zinc oxide (ZnO), substitutional Ru on the Zn site, spin state with total moment 5 μB for defect charge +1 and 4 μB for defect charge 0 by hybrid DFT (HSE06) (remark: such energies were too low in their lab check) => optical ionization energy (vertical) for electron detrapping from charge 0 1.19 eV, vertical emission energy for radiative hole capture at charge state 0 1.36 eV
IGZO (InGaZnO4) in P2/m, F interstitial neighboring a F interstitial, ordered cations, spin moment of 1 μB in the -1 charge state and 0 μB in the -2 charge state, with the -2 state in a metastable geometry by DFT (r2SCAN) (remark: one charge is never the lowest (negative U); such energies were too low in their lab check) => optical ionization energy (vertical) for electron detrapping from charge -2 1.42 eV, vertical emission energy for radiative hole capture at charge state -2 0.37 eV
ordered Hf0.5Zr0.5O2 in Pc, substitutional La on the Zr site, spin state with total moment 1 μB for defect charge 0 and 0 μB for defect charge -1 by DFT (r2SCAN) (remark: the same atoms are lower as another defect; the host also self-traps holes; such energies were too low in their lab check) => Franck-Condon photoionization energy for hole release from charge 0 1.33 eV
hexagonal lanthana, substitutional Ni on the La site, spin state with total moment 6 μB for defect charge +3 and 5 μB for defect charge +2 by DD-r²SCAN (remark: the same atoms are lower as another defect; the spin is unsure; the host also self-traps holes; such values missed their lab check) => Franck-Condon photoionization energy for hole release from charge +3 2.15 eV
corundum (aluminum oxide), H interstitial neighboring substitutional Hf on the Al site, spin state with total moment 0 μB for defect charge 0 and 1 μB for defect charge -1 by hybrid DFT (HSE06) (remark: such energies were too low in their lab check) => optical ionization energy (vertical) for electron detrapping from charge -1 1.70 eV, vertical emission energy for radiative hole capture at charge state -1 6.42 eV
rutile tin dioxide in P4_2/mnm, O vacancy, spin state with total moment 0 μB for defect charge +2 and 1 μB for defect charge +1 by DD-r²SCAN (remark: such values missed their lab check) => optical ionization energy (vertical) for electron detrapping from charge +1 2.02 eV, vertical emission energy for radiative hole capture at charge state +1 1.97 eV
anatase TiO2 in I41/amd, Ni on Ti's site, net spin 1 μB at charge +1 and 0 μB at charge 0 by hybrid DFT (HSE06) (remark: the same atoms are lower as another defect; a lower electronic state was found; the host also self-traps holes; such energies were too low in their lab check) => Franck-Condon photoionization energy for hole release from charge +1 2.19 eV